DFT results

crystal & space group & case & method & result \\
\hline
triclinic Bi2 I4 O1 & P-1 & (120) surface & r²SCAN+rVV10 & surface energy per unit area 0.19 J m⁻² \\
trigonal Ag5 O6 Pb2 & P-31m & - & r2SCAN meta-GGA & ΔH_f -0.57 eV per atom \\
LaRhO3 & Pnma & - & r²SCAN with the gap of HSE06, with independent particles & imaginary part of the film's refractive index at 193 nm 1.18; film RI at 193 nm 2.39 \\
CuCdBeAlTe4 & I-4 & - & r²SCAN+rVV10 & ΔH_f -0.43 eV per atom \\